DFT results

RbNaO6 (C2/m) / HSE / formation energy: -0.3 eV atom⁻¹
monoclinic F2InLuO2 (Pc, monoclinic) / r²SCAN / formation energy: -3.2 eV atom⁻¹
tetragonal CdLa2O2 (I4/mmm, tetragonal) / HSE / formation energy: -2.5 eV atom⁻¹
HfScB4 (P6/mmm) / revTPSS / formation energy: -1.0 eV atom⁻¹
trigonal HfPt9Ti2 (P-3m1, trigonal) / r2SCAN-L (remark: doubtful: it includes the strain energy of another functional's geometry) / formation energy: -0.9 eV atom⁻¹
HfZr4WN6 (P3m1) / r2SCAN-L / formation energy: -1.5 eV atom⁻¹
AuCu3Zn4 (P4/mmm) / HSE (remark: doubtful: it includes the strain energy of another functional's geometry) / formation energy: -0.1 eV atom⁻¹
hexagonal GeSi2Ta6 (P-62m, hexagonal) / TM / formation energy: -0.4 eV atom⁻¹
Ru2CuNi (Pmm2) / LDA (remark: doubtful: it includes the strain energy of another functional's geometry) / formation energy: 0.2 eV atom⁻¹
trigonal AsCsGaH (P3m1, trigonal) / r2SCAN+D4 / formation energy: -0.5 eV atom⁻¹
cubic HfMn4Zr (F-43m, cubic) / HSE (remark: doubtful) / formation energy: 0.1 eV atom⁻¹
orthorhombic CN2V3 (Immm, orthorhombic) / BEEF-vdW / formation energy: -0.8 eV atom⁻¹
rhombohedral AgBPt2 (R3m, rhombohedral) / GGA-PBEsol / formation energy: -0.1 eV atom⁻¹
trigonal Au2InSbSn (P3m1, trigonal) / r2SCAN+SOC / formation energy: -0.1 eV atom⁻¹
ScRuGa (P-62m) / MS0 / formation energy: -0.7 eV atom⁻¹
orthorhombic N4Ru3W (Pmm2, orthorhombic) / mBEEF (remark: doubtful: it includes the strain energy of another functional's geometry) / formation energy: 0.4 eV atom⁻¹